Calculated properties

Crystal & Symmetry & System & Method & Remark & Result \\
\hline
Ir(Me-amd)(CO)2 adsorbed on Al/Ir-terminated IrAl(110) & - & Me-amd: N,N'-dimethylacetamidinate & r²SCAN+rVV10//rev-vdW-DF2 & the same calculation in rev-vdW-DF2 missed its lab check & adsorption energy (negative if bound) -3.48 eV; formation energy (against Ir(s), CH4(g), NH3(g), H2O(g) and H2(g)) 6.85 eV \\
TiPt8 & I4/mmm & - & HSE06 hybrid DFT & not checked against measurements; this method has a lower state, which isn't used & product ρλ of resistivity and mean free path (constant mean free path, along a) 8.16 ×10⁻¹⁶ Ω m²; product ρλ of resistivity and mean free path (constant mean free path, along c) 7.16 ×10⁻¹⁶ Ω m²; product ρλ of resistivity and mean free path (constant mean free path, averaged over directions) 7.79 ×10⁻¹⁶ Ω m² \\
lanthanum-doped wurtzite Al₀.₆₇Sc₀.₃₃N (8.33% of cation sites) & - & cell and ions relaxed to zero stress, single Al₂₈Sc₁₆La₄N₄₈ SQS cell & r²SCAN+rVV10 & not checked against measurements & lattice constant a 3.329 Å; lattice constant c 5.098 Å \\
ferroelectric orthorhombic (Pca2_1) ZrO₂(111) sandwiched between short-circuited Si-terminated CoSi₂(111) electrodes & - & film thickness 6 cation planes, fluorite-structured CoSi₂ strained in-plane to match the film, atomically sharp interfaces, single-domain state, P measured from cubic fluorite & r²SCAN+rVV10 & not checked against measurements & out-of-plane polarization in the film's middle as a share of the bulk's 106 % \\
gas-phase dissociation NbCl4(NHMe) → NbCl4 + NHMe & - & - & B2GP-PLYP-D3(BJ)//ωB97X-D3(BJ) & not checked against measurements & bond dissociation energy at 0 K 2.81 eV \\
clean Cu(111) surface & - & AlCl3 adsorbed on a full inhibitor layer of butanethiol (bound by BuSH → C4H9S* + ½ H2; 6.1 per nm²), 1.48 nm² surface unit cell, gas-phase pressure of 10 Pa & transition-state theory on r²SCAN+rVV10 & not checked against measurements; with estimated vibrations & log10 of the equilibrium fractional coverage by the intact molecule, ignoring reactions (250 °C) -8.9 \\
splitting of surface-bound CH₃CH₂OH into surface-bound CH₂CH₂OH and one H adatom on Ru(0001) with C6H5C2H5 preadsorbed at an areal density of 1.3 nm⁻² & - & 1.59 nm² cell, PhEt: ethylbenzene & RPBE//rev-vdW-DF2 & the clean surface's cell may differ in width & energy of the transition state less that on the clean surface, both relative to the gas 0.70 eV \\
amorphous porous organosilicate (SiCOH) with a 2:3 molar ratio of methyl groups to silicon (Si₂₇C₁₈O₄₅H₅₄ structural model) & - & reaction Si-CH3 + HCl → Si-Cl + CH4 of one molecule with one Si-CH3 bond, one bond chosen as representative, 1.83 Å long, coordination 3 O + 1 C at the attacked Si and 3 H + 1 Si at the leaving C, angles to the bond at that C 110°, 111°, 111° & r²SCAN on r²SCAN+rVV10 geometries & the same calculation in r2SCAN+rVV10 missed its lab check on reaction energies; the glass is a bond-switching model & reaction energy (from the free gas and the empty glass, with the by-product removed to the gas, negative if favourable) -0.95 eV \\
anatase TiO₂ supercell of 16 formula units with 2 Ti replaced by Gd and 1 O vacancy & - & lowest-energy configuration found, relaxed to zero stress, space group P1, parent anatase axes with a ≤ b, single domain at 0 K and constant strain & DFT-LDA & the same calculation in r2SCAN+rVV10 missed its lab check; the anatase cell is probably only metastable; seems to include a switch that may be irreversible; the cell is polar, so this may be a frozen ferroelectric's response & permittivity between fields of ±1 MV/cm (along b) 65.5; polarization induced by 1 MV/cm (along b, in the stiffer sense) 4.12 μC/cm²; energy density stored at 1 MV/cm (along b, in the stiffer sense) 1.93 J/cm³; polarization induced by 1 MV/cm (along b, in the softer sense) 7.30 μC/cm²; energy density stored at 1 MV/cm (along b, in the softer sense) 2.07 J/cm³ \\
TiN & Fm-3m & Al on Ti's site at the coherent twin boundary through the cations on (111) & r2SCAN meta-GGA & not checked against measurements & segregation energy (on the site nearest the fault plane, negative if bound) 1.209 eV; segregation energy (on the lowest site near the fault, negative if bound) -0.123 eV; change in the fault energy per 1% of sites (estimated for a dilute random solution) 17.6 mJ/m² \\
InGaZnO₄ (indium gallium zinc oxide) & P2/m, #10 & diffusion of interstitial Au, with its cations ordered, path: the lowest for long-range travel along one line, charge +1 & r2SCAN meta-GGA & depends on the cell's size; a rival form or path lies close; not checked against measurements & lowest principal value of the saddle's elastic dipole less the ground state's orientation average (positive if it expands the crystal) -15.4 eV; middle principal value of the saddle's elastic dipole less the ground state's orientation average (positive if it expands the crystal) -4.6 eV; highest principal value of the saddle's elastic dipole less the ground state's orientation average (positive if it expands the crystal) 4.5 eV \\
Co(C₂H₅)Cl* dissociation into CoCl* and C₂H₅* on the Al/Co-terminated CoAl(110) surface & - & - & optB88-vdW//rev-vdW-DF2 & the same calculation in rev-vdW-DF2 missed its lab check; the program warned about an electronic state & activation barrier from the adsorbed reactant 0.23 eV \\
surface decomposition of SiH₃F* to SiH₂F* + H* on the Si termination of tetragonal-phase MoSi₂(112) & - & - & optB88-vdW//rev-vdW-DF2 & the same calculation in rev-vdW-DF2 missed its lab check & activation barrier from the adsorbed reactant 0.38 eV; energy of the transition state relative to the gas-phase reactant 0.05 eV \\
reaction H2O* + O* → 2 OH* on Si-terminated MnP-type RhSi(011) (axes b < a < c) & - & - & rev-vdW-DF2 & this method missed its lab check; the barrier may be too low, as DFT didn't follow the whole path; a lower minimum lies just before the saddle; the top lies below the separated reactants or products & activation barrier from the separately adsorbed reactants -0.09 eV \\
polar orthorhombic (Pca21) Hf0.5Zr0.5O2 with Al on 6.25% of the cation sites, Gd on 6.25% of the cation sites and compensating vacancies on 3.12% of the O sites & - & stress-free, one quasi-random Hf14Zr14Al2Gd2O62 cell & r2SCAN meta-GGA & not checked against measurements & lattice constant a 5.253 Å; lattice constant b 5.066 Å; lattice constant c 5.082 Å \\
4H-SiC & P63mc & Li on C's site, 4H polytype, quasi-cubic (k) C site, charge -1, Li relaxed off the site, like an interstitial beside a vacancy, no free-carrier scattering, 1e20 defects/cm³, averaged over directions & r²SCAN + T-matrix and Boltzmann transport & this method missed its lab check on dopants that give free carriers; the defect's scattering is probably a little low & lattice thermal conductivity at 200 K 353 W/(m K); lattice thermal conductivity at 400 K 143 W/(m K); lattice thermal conductivity at 600 K 95.7 W/(m K) \\